Simulation summary

We ran transition-state theory on r²SCAN+rVV10 on the reaction Si-CH3 + H2O → Si-OH + CH4 of one molecule with one Si-CH3 bond in organosilicate glass (SiCOH) with CH3/Si = 1/3 (Si30C10O55H30 model) (attack on Si bonded to 3 O and 1 C, cleaving one 1.83 Å bond to C that carries 3 H and 1 Si, at 109°, 111° and 113° to that bond, site chosen for low TS energy) (remark: not checked against measurements; the glass is a bond-switching model; no tunnelling or back reaction) and found that its log10 prefactor (s⁻¹, incl. ZPE term, 25 °C) is 13.0, its log10 of the rate constant in s⁻¹ from the pre-reaction complex at 400 °C is -1.5, its log10(r/s⁻¹) for the per-bond rate r at 400 °C and an equilibrium gas pressure of 1 bar is -5.6, its log10 prefactor (s⁻¹, incl. ZPE term, 400 °C) is 11.7, its log10 of the rate constant in s⁻¹ from the pre-reaction complex at 900 °C is 3.7 and its log10(r/s⁻¹) for the per-bond rate r at 900 °C and an equilibrium gas pressure of 1 bar is -1.1.

When the reaction P-O + NH3 → P-NH2 + H-O of one molecule with one P-O bond in phosphosilicate glass with one P to eight Si (modelled as Si32P4O74) (at one 1.58 Å bond picked for a low transition state, with the attacked P bonded to 4 O, and the leaving O to 2 P at an angle of 132° to the bond) is calculated with transition-state theory on r²SCAN+rVV10 (remark: not checked against measurements; the glass is a bond-switching model; other bonds change too; includes the molecule's move from another atom, where it may react more easily; rough, as the saddle's unstable mode wasn't resolved; no tunnelling or back reaction), the log10 prefactor (s⁻¹, incl. ZPE term, 25 °C) is 13.5, the log10 of the rate constant in s⁻¹ from the pre-reaction complex at 400 °C is -1.9, the log10 prefactor (s⁻¹, incl. ZPE term, 400 °C) is 13.3, the log10 of the rate constant in s⁻¹ from the pre-reaction complex at 900 °C is 4.5 and the log10 prefactor (s⁻¹, incl. ZPE term, 900 °C) is 13.2.

We ran transition-state theory on r²SCAN+rVV10 on the reaction Si-O + H2O → Si-OH + H-O of one molecule with one Si-O bond in organosilicate glass (SiCOH) with two methyl groups to three Si (modelled as Si27C18O45H54) (at one 1.64 Å bond picked for a low product, with the attacked Si bonded to 3 O and 1 C, and the leaving O to 2 Si at an angle of 140° to the bond) (remark: not checked against measurements; the glass is a bond-switching model; no tunnelling or back reaction) and found that its log10 prefactor (s⁻¹, incl. ZPE term, 25 °C) is 13.0, its log10 of the rate constant in s⁻¹ from the pre-reaction complex at 400 °C is -0.6, its log10(r/s⁻¹) for the per-bond rate r at 400 °C and an equilibrium gas pressure of 1 bar is -4.4, its log10 prefactor (s⁻¹, incl. ZPE term, 400 °C) is 12.0, its log10 of the rate constant in s⁻¹ from the pre-reaction complex at 900 °C is 4.5 and its log10(r/s⁻¹) for the per-bond rate r at 900 °C and an equilibrium gas pressure of 1 bar is -0.2.

When the reaction Si-CH3 + HF → Si-F + CH4 of one molecule with one Si-CH3 bond in organosilicate glass (SiCOH) with one methyl group to each Si (modelled as Si22C22O33H66) (at one 1.84 Å bond picked as typical, with the attacked Si bonded to 3 O and 1 C, and the leaving C to 3 H and 1 Si at angles of 109°, 111° and 113° to the bond) is calculated with transition-state theory on r²SCAN+rVV10 (remark: not checked against measurements; the glass is a bond-switching model; no tunnelling or back reaction), the log10 prefactor (s⁻¹, incl. ZPE term, 25 °C) is 13.4, the log10 of the rate constant in s⁻¹ from the pre-reaction complex at 400 °C is -1.3, the log10(r/s⁻¹) for the per-bond rate r at 400 °C and an equilibrium gas pressure of 1 bar is -4.7, the log10 prefactor (s⁻¹, incl. ZPE term, 400 °C) is 12.5, the log10 of the rate constant in s⁻¹ from the pre-reaction complex at 900 °C is 4.3 and the log10(r/s⁻¹) for the per-bond rate r at 900 °C and an equilibrium gas pressure of 1 bar is -0.2.

When the reaction Si-O + HF → Si-F + H-O of one molecule with one Si-O bond in SiO2 glass of ordinary density modelled by the bond-switching method (for one representative 1.62 Å Si–O bond, attacked Si coordinated by 4 O, leaving O by 2 Si, Si–O–Si angle 157°) is calculated with transition-state theory on r²SCAN+rVV10 (remark: not checked against measurements; the glass is a bond-switching model; no tunnelling or back reaction), the log10 prefactor (s⁻¹, incl. ZPE term, 25 °C) is 12.9, the log10 of the rate constant in s⁻¹ from the pre-reaction complex at 400 °C is 0.5, the log10(r/s⁻¹) for the per-bond rate r at 400 °C and an equilibrium gas pressure of 1 bar is -3.8, the log10 prefactor (s⁻¹, incl. ZPE term, 400 °C) is 12.3, the log10 of the rate constant in s⁻¹ from the pre-reaction complex at 900 °C is 5.3 and the log10(r/s⁻¹) for the per-bond rate r at 900 °C and an equilibrium gas pressure of 1 bar is 0.1.

We ran transition-state theory on r²SCAN+rVV10 on the reaction As-As + H2O → As-OH + H-As of one molecule with one As-As bond in As2Se3 in the amorphous state (at one 2.55 Å bond picked as typical, with the attacked As bonded to 2 Se and 1 As, and the leaving As to 2 Se and 1 As at angles of 101° and 103° to the bond) (remark: not checked against measurements; a learned potential made the glass; the attacked bond doesn't fully break; no tunnelling or back reaction) and found that its log10 prefactor (s⁻¹, incl. ZPE term, 900 °C) is 12.4.

We ran transition-state theory on r²SCAN+rVV10 on the reaction Si-N + H2O → Si-OH + H-N of one molecule with one Si-N bond in Si40O40N18C10H14 model of amorphous SiOCN with 11 at.% hydrogen (for a single 1.68 Å bond selected for its low transition-state energy, attacked Si coordinated by 3 O and 1 N, leaving N by 1 H and 2 Si at 118° and 125° to that bond) (remark: not checked against measurements; the glass is a bond-switching model; the attacked bond doesn't fully break; no tunnelling or back reaction) and found that its log10 prefactor (s⁻¹, incl. ZPE term, 25 °C) is 14.0, its log10 of the rate constant in s⁻¹ from the pre-reaction complex at 400 °C is 7.2, its log10(r/s⁻¹) for the per-bond rate r at 400 °C and an equilibrium gas pressure of 1 bar is 4.0, its log10 prefactor (s⁻¹, incl. ZPE term, 400 °C) is 13.1, its log10 of the rate constant in s⁻¹ from the pre-reaction complex at 900 °C is 9.4 and its log10(r/s⁻¹) for the per-bond rate r at 900 °C and an equilibrium gas pressure of 1 bar is 4.5.

When the reaction Si-H + NH3 → Si-NH2 + H2 of one molecule with one Si-H bond in a-SiCN:H with 39 at.% H (modeled as Si36N22C28H54) (at one Si–H bond of length 1.49 Å chosen for a low saddle-point energy, with nearest neighbours 1 H, 1 N and 2 C for the attacked atom and 1 Si for the leaving atom) is calculated with transition-state theory on r²SCAN+rVV10 (remark: not checked against measurements; the glass is a bond-switching model; the highest of 2 saddles; no tunnelling or back reaction), the log10 prefactor (s⁻¹, incl. ZPE term, 25 °C) is 12.1, the log10 of the rate constant in s⁻¹ from the pre-reaction complex at 400 °C is -0.4, the log10(r/s⁻¹) for the per-bond rate r at 400 °C and an equilibrium gas pressure of 1 bar is -3.3, the log10 prefactor (s⁻¹, incl. ZPE term, 400 °C) is 12.0, the log10 of the rate constant in s⁻¹ from the pre-reaction complex at 900 °C is 4.8 and the log10(r/s⁻¹) for the per-bond rate r at 900 °C and an equilibrium gas pressure of 1 bar is 0.4.

When the reaction P-O + NH3 → P-NH2 + H-O of one molecule with one P-O bond in borophosphosilicate glass with three B and two P to 14 Si (modelled as Si28B6P4O75) (at one 1.58 Å bond picked for a low transition state and for a low product, with the attacked P bonded to 4 O, and the leaving O to 1 P and 1 Si at an angle of 122° to the bond) is calculated with transition-state theory on r²SCAN+rVV10 (remark: not checked against measurements; the glass is a bond-switching model; other bonds change too; includes the molecule's move from another atom, where it may react more easily; no tunnelling or back reaction), the log10 prefactor (s⁻¹, incl. ZPE term, 25 °C) is 14.1, the log10 of the rate constant in s⁻¹ from the pre-reaction complex at 400 °C is -1.1, the log10 prefactor (s⁻¹, incl. ZPE term, 400 °C) is 13.5, the log10 of the rate constant in s⁻¹ from the pre-reaction complex at 900 °C is 4.9 and the log10 prefactor (s⁻¹, incl. ZPE term, 900 °C) is 13.3.

We ran transition-state theory on r²SCAN+rVV10 on the reaction Si-C + H2O → Si-OH + H-C of one molecule with one Si-C bond in Si40C44H60 model of a-SiC:H at 42 at% H (for one 1.92 Å bond picked to give a low-energy transition state, where C bonded to 4 Si (at 82°, 110° and 130° to the bond) is displaced from Si bonded to 1 H and 3 C) (remark: not checked against measurements; the glass is a bond-switching model; rough, as the saddle's unstable mode wasn't resolved; no tunnelling or back reaction) and found that its log10 prefactor (s⁻¹, incl. ZPE term, 900 °C) is 12.3.

When the reaction Si-H + H2S → Si-SH + H2 of one molecule with one Si-H bond in hydrogenated silicon nitride glass (SiN:H, H atomic fraction 20%) represented by Si44N62H26 (one site selected for low TS energy, d(Si–H) = 1.47 Å, attacked Si with 1 H and 3 N neighbors, leaving H with 1 Si) is calculated with transition-state theory on r²SCAN+rVV10 (remark: not checked against measurements; the glass is a bond-switching model; other bonds change too; no tunnelling or back reaction), the log10 prefactor (s⁻¹, incl. ZPE term, 25 °C) is 12.7, the log10 of the rate constant in s⁻¹ from the pre-reaction complex at 400 °C is -3.3, the log10(r/s⁻¹) for the per-bond rate r at 400 °C and an equilibrium gas pressure of 1 bar is -4.8, the log10 prefactor (s⁻¹, incl. ZPE term, 400 °C) is 12.1, the log10 of the rate constant in s⁻¹ from the pre-reaction complex at 900 °C is 3.1 and the log10(r/s⁻¹) for the per-bond rate r at 900 °C and an equilibrium gas pressure of 1 bar is -0.3.

When the reaction Si-O + H2O → Si-OH + H-O of one molecule with one Si-O bond in borosilicate glass with four B to 15 Si (modelled as Si30B8O72) (at one 1.63 Å bond picked for a low transition state and for a low product, with the attacked Si bonded to 4 O, and the leaving O to 1 B and 1 Si at an angle of 137° to the bond) is calculated with transition-state theory on r²SCAN+rVV10 (remark: not checked against measurements; the glass is a bond-switching model; no tunnelling or back reaction), the log10 prefactor (s⁻¹, incl. ZPE term, 25 °C) is 13.0, the log10 of the rate constant in s⁻¹ from the pre-reaction complex at 400 °C is 7.9, the log10(r/s⁻¹) for the per-bond rate r at 400 °C and an equilibrium gas pressure of 1 bar is 2.0, the log10 prefactor (s⁻¹, incl. ZPE term, 400 °C) is 12.2, the log10 of the rate constant in s⁻¹ from the pre-reaction complex at 900 °C is 9.4 and the log10(r/s⁻¹) for the per-bond rate r at 900 °C and an equilibrium gas pressure of 1 bar is 3.3.